When orthorhombic Ta5VCo10 (space group No. 71) ((001) plane strained biaxially by +1.5%) is calculated with GGA-PBEsol, the calculated energy gap is 0.00 eV.